Crystal; Space group; Theory; Result
ZnBeTe2; Pmn21; r2SCAN+rVV10; "magnitude of the Be quadrupole coupling constant 0.044 MHz; highest-frequency Be NQR line 0.022 MHz"
La8ZnGa2; C2/m; r2SCAN; "magnitude of the Ga quadrupole coupling constant 7.93 MHz; highest-frequency Ga NQR line 4.00 MHz"
LiTaTe3O12; P1; r2SCAN; "magnitude of the Ta quadrupole coupling constant 690 MHz; highest-frequency Ta NQR line 147 MHz"
CaInGa; C2/m; r2SCAN; "magnitude of the In quadrupole coupling constant 113 MHz; highest-frequency In NQR line 18.1 MHz; Ga-site Vzz 2.12 ×10²¹ V/m²; EFG asymmetry parameter η at the Ga site 0.24; magnitude of the Ga quadrupole coupling constant 8.75 MHz; highest-frequency Ga NQR line 4.42 MHz"
BiGaZrO5; C2/c; r2SCAN; "magnitude of the Ga quadrupole coupling constant 13.3 MHz; highest-frequency Ga NQR line 6.73 MHz; Zr-site Vzz 10.3 ×10²¹ V/m²; EFG asymmetry parameter η at the Zr site 0.44; magnitude of the Zr quadrupole coupling constant 44.0 MHz; highest-frequency Zr NQR line 12.7 MHz"
Eu2Sc2Sn2O; I4/mmm; r2SCAN; "magnitude of the O quadrupole coupling constant 0.149 MHz; highest-frequency O NQR line 0.045 MHz"
HfCuGe; I4/mmm; r2SCAN; "magnitude of the Cu quadrupole coupling constant 7.16 MHz; highest-frequency Cu NQR line 4.00 MHz; Ge-site Vzz 5.62 ×10²¹ V/m²; EFG asymmetry parameter η at the Ge site 0.00; magnitude of the Ge quadrupole coupling constant 26.6 MHz; highest-frequency Ge NQR line 4.44 MHz"
BaSrNi; C2/m; r2SCAN+rVV10; "magnitude of the Sr quadrupole coupling constant 34.1 MHz; highest-frequency Sr NQR line 5.55 MHz; Ni-site Vzz 1.49 ×10²¹ V/m²; EFG asymmetry parameter η at the Ni site 0.88; magnitude of the Ni quadrupole coupling constant 5.85 MHz; highest-frequency Ni NQR line 3.28 MHz"
Zn4AsNBr2; I-4; r2SCAN; "magnitude of the As quadrupole coupling constant 15.7 MHz; highest-frequency As NQR line 7.87 MHz; N-site Vzz 0.39 ×10²¹ V/m²; EFG asymmetry parameter η at the N site 0.00; magnitude of the N quadrupole coupling constant 0.190 MHz; highest-frequency N NQR line 0.143 MHz"
CaCuGa6; P4/mmm; r2SCAN; "magnitude of the Cu quadrupole coupling constant 5.85 MHz; highest-frequency Cu NQR line 2.92 MHz"
RbCu3O2; P-3m1; r2SCAN; "magnitude of the Cu quadrupole coupling constant 37.9 MHz; highest-frequency Cu NQR line 19.0 MHz; O-site Vzz 0.98 ×10²¹ V/m²; EFG asymmetry parameter η at the O site 0.00; magnitude of the O quadrupole coupling constant 0.610 MHz; highest-frequency O NQR line 0.183 MHz"
La2Ru2Ga2C; C2/m; r2SCAN; "magnitude of the Ru quadrupole coupling constant 9.82 MHz; highest-frequency Ru NQR line 2.91 MHz; Ga-site Vzz 6.49 ×10²¹ V/m²; EFG asymmetry parameter η at the Ga site 0.99; magnitude of the Ga quadrupole coupling constant 26.8 MHz; highest-frequency Ga NQR line 15.5 MHz"
C26H14Cl2N2O4; P-1; r2SCAN+rVV10; "magnitude of the Cl quadrupole coupling constant 68.1 MHz; highest-frequency Cl NQR line 34.1 MHz"
Rb2CoMnS4; Fddd; r2SCAN+rVV10; "magnitude of the Co quadrupole coupling constant 49.8 MHz; highest-frequency Co NQR line 10.7 MHz; Mn-site Vzz -1.21 ×10²¹ V/m²; EFG asymmetry parameter η at the Mn site 0.39; magnitude of the Mn quadrupole coupling constant 9.63 MHz; highest-frequency Mn NQR line 2.81 MHz"
Ba2Ag5Ga4; Fmmm; r2SCAN; "magnitude of the Ga quadrupole coupling constant 27.3 MHz; highest-frequency Ga NQR line 14.0 MHz"
tetragonal germanium dioxide; -; r2SCAN; "magnitude of the O quadrupole coupling constant 8.07 MHz; highest-frequency O NQR line 2.42 MHz"